{"formula": "amorphous InGaZnO4 with a low mass density of 4.75 g cm⁻³", "case": "O atom (bonded to 4 Zn; 3.72 Å from the defect) at an O vacancy holding one H (charge +1; as H on metal; the missing O was bonded to 1 In and 3 Zn; nearest metals Zn at 1.9 Å, In at 1.9 Å, Zn at 2.0 Å, Zn at 3.1 Å and Zn at 3.2 Å)", "xc": "r2SCAN", "remark": "not checked against measurements; a learned potential made the glass; without the cell's charged background, about 0.2 eV higher per unit of positive charge; with the core hole its sign may differ", "initial-state O 1s binding-energy shift (relative to its element's mean in the defect-free film) [eV]": 0.12, "initial-state O 1s binding-energy shift (relative to the same atom without the defect) [eV]": 0.10}
{"formula": "α-cristobalite SiO2(101) with 4.9 single silanols per nm²", "case": "band of the bend of OH bonded to Si (mixed with the motion of the slab's own bonds; the higher in wavenumber of 2 such; one mode per cell) at the reacting site before the step O-H* + SiH3(NiPr2) → O-SiH3* + HNiPr2, 1.6 nm² cell", "xc": "rev-vdW-DF2", "remark": "not checked against measurements", "infrared intensity (per cell, field normal to the surface) [km/mol]": 13}
{"formula": "surface step Si3H8* + Cl* → SiH3SiH2SiH2* + HCl* on δ-Ni2Si(100) terminated by Ni, with Miller indices referred to axes b < a < c", "xc": "rev-vdW-DF2", "remark": "not checked against measurements; an adsorbate has partly split", "reaction energy (each species adsorbed separately) [eV]": 0.39}
{"formula": "TiN(100) + 5.6 Cl/nm² (adsorbed on the bare surface)", "case": "0.71 nm² cell", "xc": "RPBE//r2SCAN+rVV10", "work function [eV]": 5.72, "change in work function from the unmodified surface [eV]": 3.09}